First-principles data

Compound  Space group  Theory  Density of states within about 0.4 eV of the Fermi level [states/eV per atom]
W2Zr2S3Se5  P3m1  vdW-DF-cx  0.203